PET-MAD-S 1.6 (machine-learned potential) run on trigonal Ti3W2Ta4 (P-3m1, #164) finished: lowest optical phonon frequency at Γ (imaginary shown as negative) = 56.68 1/cm
r2SCAN+rVV10 run on trigonal ZrWS2Se2 (P3m1, #156), +1.6% biaxial strain in (0001), no Poisson relaxation finished: lowest optical phonon frequency at Γ (imaginary shown as negative) = 20.27 1/cm